Computed values

Mg$_{2}$Cd$_{3}$HgTe$_{6}$ (P3m1) was studied in r²SCAN, where its volume equals 34.8 Å³/atom.